| compound | space group | system | method | remark | result |
|---|---|---|---|---|---|
| In2N6Sc3Y | P3m1 | neutral Y-on-In antisite defect (site 1 of 2), supercell of 48 atoms | HSE06 hybrid DFT | - | theoretical largest eigenvalue gap in the neighborhood of the Fermi level 1.573 eV; theoretical energy of the lowest unoccupied state relative to the highest occupied state 1.573 eV |
| AlSb2Sr6 | P-62m | (10-10) facet, film thickness 14.9 Å | r2SCAN meta-GGA | - | work function 2.63 eV |
| GeSi5C2 | P3m1 | P substituting for C (next to 4 Si), 1 in 8 | r2SCAN meta-GGA | - | a 3.498 Å; lattice constant c 11.85 Å; mean distance between the dopant and its 4 nearest neighbours 2.351 Å; relative change in volume per atom 4.232 % |
| CrPd4Au4 | I4/mmm | (100) surface, 8.4 Å film | r2SCAN meta-GGA | not the ground state | work function 4.83 eV |
| Al4As4GaP | Cm | (010) facet, film thickness 6.0 Å | HISS | - | valence band maximum below the vacuum level 6.04 eV |
| Co2MoTi3 | P4/mmm | - | N12 | - | DOS within ~0.4 eV of EF 0.961 states/eV per atom |
| AlBP2 | Pmn21 | (100) surface, 15.5 Å film | HISS | - | valence band maximum below the vacuum level 5.78 eV |
| AlHf2N MAX phase | P63/mmc | neutral N-on-Al antisite defect, supercell of 32 atoms | OFR2 | - | DOS within ~0.4 eV of EF 0.371 states/eV per atom |
| CoCu5Sn6 | R-3 | (11-20) facet, film thickness 10.6 Å | HSE03 | - | theoretical Eg 0.00 eV |
| Si2GeSb3Te9 | Cm | - | rev-vdW-DF2 | - | theoretical density 6.168 g/cm³; mean nearest-neighbour distance 2.897 Å; a 7.110 Å; lattice parameter b 12.28 Å; lattice constant c 10.40 Å; β (conventional cell) 103.2 ° |
| TaNbSnO6 | C2 | - | r2SCAN meta-GGA | - | formation energy from the elements -2.66 eV/atom |
| Cs3Cl2Br | P-3m1 | (10-10) surface, 8.6 Å film | PBEsol+D3(BJ) | - | theoretical minimum vertical band gap 3.502 eV |
| Co2Ge3La4Si | Cm | - | PET-OMat-S (machine-learned potential) | - | formation energy from the elements -0.67 eV/atom |
| TiCl2 | - | Zr substituting for Ti in a sheet, 1 in 12 | GGA-PBEsol | - | valence band maximum below the vacuum level 4.16 eV |
| RuNiCu2Al4 | Amm2 | neutral Ru vacancy, 32-atom cell | r2SCAN+rVV10 | - | DOS within ~0.4 eV of EF 0.287 states/eV per atom |
| Cs2I6Th | Fm-3m | (111) facet, film thickness 6.9 Å | HSE06 hybrid DFT | - | mean nearest-neighbour distance 3.271 Å; film thickness measured between the outermost atomic centers 3.541 Å; shortest interatomic contact 3.067 Å |
| In4AlN2As3 | Cm | Sn substituting for In (next to 4 As), 1 in 12 | GAM | - | substitutional energy -0.15 eV |
| scandium monosilicide | Pnma | Ga substitutional on Si, sublattice concentration 1/16 | r2SCAN meta-GGA | - | a 7.407 Å; lattice parameter b 3.678 Å; lattice constant c 5.350 Å; mean distance between the dopant and its 2 nearest neighbours 2.451 Å; relative change in volume per atom 0.626 % |
| Al8Cu2Ni3Rh3 | P4/mmm | - | r2SCAN meta-GGA | - | a 4.153 Å; lattice constant c 11.71 Å |
| Ba2HgS3 | Pnma | P substitutional on S (site 3 of 3), 8.33% P substitution | r2SCAN meta-GGA | - | net spin magnetic moment per cell 1 μB; highest spin magnetic moment among all atomic sites 0.481 μB |
| alumina | P21/c | (010) facet, film thickness 18.0 Å | r2SCAN meta-GGA | - | valence band maximum below the vacuum level 7.59 eV |
| Mo3Rh5 | Amm2 | neutral Mo vacancy (site 2 of 3), 32-atom cell | r2SCAN+rVV10 | - | DOS within ~0.4 eV of EF 0.752 states/eV per atom |
| F6InZn | R-3 | (11-20) facet, film thickness 7.9 Å | GGA-PBEsol | - | work function 9.90 eV |
| S3Se2Zn5 | Imm2 | (100) facet, film thickness 3.9 Å | GGA-PBEsol | - | valence band maximum below the vacuum level 5.96 eV |
| BiMg2O4 | I41/amd | - | GGA-PBEsol | - | DOS within ~0.4 eV of EF 0.279 states/eV per atom |
| Mg4O8SiSn | C2/m | neutral O interstitial, supercell of 28 atoms | HSE06 hybrid DFT | - | theoretical largest eigenvalue gap in the neighborhood of the Fermi level 4.077 eV; theoretical energy of the lowest unoccupied state relative to the highest occupied state 4.077 eV |
| stannite silver zinc tin sulfide | - | - | vdW-DF-cx | - | B0 63 GPa |
| SbS2 | - | Te substituting for S (next to 1 Sb) in a sheet, 1 in 20 | HSE03 | doubtful: the cells may differ in a second way, such as a distortion that only some of them made, so their differences needn't come from the stated change | valence band maximum below the vacuum level 5.21 eV |
| As3Ga4InSb2 | R3m | (11-20) facet, film thickness 8.4 Å | r2SCAN meta-GGA | - | valence band maximum below the vacuum level 5.00 eV |
| In5Pd6Zn | C2/m | - | GGA-PBEsol | doubtful: it relaxed to a cell whose proportions differ from the given one's by over 8% | lowest zone-center optical phonon frequency (negative if imaginary) 34.79 cm-1 |
| Co3Ru3TiW | P-4m2 | - | HISS | - | DOS within ~0.4 eV of EF 0.570 states/eV per atom |
| Bi2HgSn | - | thin (11-20)-oriented layer, ~9 Å slab cut parallel to {110} of the cubic parent structure, with Zn occupying the outermost Hg sites | AM05 | - | work function 4.16 eV |